DFT results

When the recoil ejection of H from the surface of hydroxylated monoclinic HfO2 (001) surface with a bridging-OH density of 7.6 nm⁻² (6.641 eV H recoil perpendicular to and away from the surface, outermost site, 1 H–O surface bond, cell area 1.06 nm², 0 K, one run) is calculated with r2SCAN molecular dynamics, the ΔE_pot at 1.57 fs is 1.60 eV, the ΔE_pot at 3.53 fs is 3.77 eV, the ΔE_pot at 6.69 fs is 5.06 eV, the ΔE_pot at 11.82 fs is 5.14 eV and the ΔE_pot at 17.66 fs is 5.21 eV.